r2SCAN+rVV10 run on FrAuS in Cmcm, #63 finished: computed band gap = 2.01 eV
DFT-HSE06 run on BaAgBi in P-6m2, #187, on the lattice of BaAgSb finished: computed band gap = 0.00 eV
DFT-HSE06 run on Sr2SnPbSi in Pm, +1.2% biaxial strain in the (010) plane finished: computed band gap = 0.00 eV
DFT-PBEsol run on W2Ni6MgZn3 in I4mm, #107 finished: computed band gap = 0.00 eV